Simulation summary

1. ScSbTi₄O₁₁ in No. 8: r2SCAN meta-GGA (remark: doubtful) average electron effective mass 1.50 mₑ
2. HfTaPt10 in C2/m, -3% biaxial strain in the (001) plane, other dimensions held: CHGNet 0.3.0 (machine-learned potential) elastic strain energy 46.56 meV/atom, mean in-plane stress σ∥ (positive = tensile) -16.71 GPa
3. LaCu5 in F-43m: DFT (PBEsol) ΔEf -0.09 eV atom⁻¹ [lab value: LaCu5 (P6/mmm): formation enthalpy = -75.7 kJ/mol (298 K)]
4. chalcopyrite CuBSe₂ in No. 122, ε_[110] = +3%, uniaxial: DFT (PBEsol) (remark: without LO-TO splitting) ω_max(Γ) 587 cm^-1
5. LaPdGaAl in No. 160: optB88-vdW ΔEf -0.74 eV atom⁻¹
6. MgZr₂Rh in No. 99, under 6 GPa: r2SCAN meta-GGA lowest zone-centre optic mode frequency (negative when imaginary) 135.4 cm^-1
7. SrGaAlS₄ in No. 125: mBEEF average electron effective mass 0.45 mₑ
8. RuCo₅ in No. 65: r2SCAN meta-GGA N(E) within ~0.2 eV of EF 0.690 states/eV per atom, spin polarization ratio near the Fermi energy -50.98 %, maximum site-projected spin moment 2.011 μ_B
9. wolframite indium orthoniobate: HSE06 hybrid DFT calculated min. direct gap 4.941 eV
10. orthorhombic zinc silicon nitride: DFT (PBEsol) cell volume per atom 10.3 Å³/atom
11. pyrochlore Lu₂V₂O₇: AM05 magnetic moment 0.18 μB/atom [lab value: saturation moment per atom = 0.169 μB (pyrochlore, 4.2 K)]
12. Ti₂RhC in No. 194: OFR2 (remark: doubtful: it includes the strain energy of another functional's geometry) ΔEf -0.82 eV atom⁻¹
13. BeSnPAs in I212121: PET-MAD-S 1.6 (machine-learned potential) GH 45.33 GPa, Hill-averaged Young's modulus 111.4 GPa, Poisson's ratio from the Hill-averaged bulk and shear moduli 0.229, polycrystalline longitudinal elastic wave velocity vl 5.295 km s⁻¹, S-wave velocity of the polycrystalline material 3.139 km s⁻¹, θD^el 374.7 K
14. InAl2 in I4/mmm: PET-OMat-S (machine-learned potential) GH 10.39 GPa, Hill-averaged Young's modulus 29.18 GPa, c11 77.77 GPa, c12 47.70 GPa, c13 34.45 GPa, c33 73.05 GPa
15. LiLa₂CuO₂S₂ in No. 115: DFT (PBEsol) ΔEf -2.33 eV atom⁻¹
16. Sc3InS6 in R3: DFT (PBEsol) static relative permittivity 22.9